First-principles data

PBEsol predicts that AlVO4 (P2/c) has an atomic volume of 9 Å³/atom.